DFT results

| crystal | symmetry | theory | As-site bond length averaged over the 4 nearest neighbours [Å] |
|---|---|---|---|
| monoclinic In3AlP2As2 | Cm | DFT (PBEsol) | 2.578 |
| monoclinic In4AlN3As2 | Cm | r2SCAN meta-GGA | 2.564 |
| monoclinic In3GaP3As | Cm | r2SCAN meta-GGA | 2.596 |
| monoclinic Al4N3As | Cm | r2SCAN meta-GGA | 2.261 |
| monoclinic GaAsAl4N2P4 | Cm | HSE06 hybrid DFT | 2.422 |
| monoclinic IrAsO4 | C2/c | r2SCAN meta-GGA | 1.942 |
| monoclinic CaTiAs2O8 | C2/m | HSE06 hybrid DFT | 1.689 |
| GaAsO4 | C2/m | r2SCAN meta-GGA | 1.807 |
| monoclinic In3AlAs4 | Cm | r2SCAN meta-GGA | 2.599 |
| monoclinic As3Al2N3P2 | Cm | r2SCAN meta-GGA | 2.369 |
| monoclinic Sc2In2As3F3 | C2 | r2SCAN meta-GGA | 2.671 |
| CuAgSi4As6 | Cm | DFT (PBEsol) | 2.399 |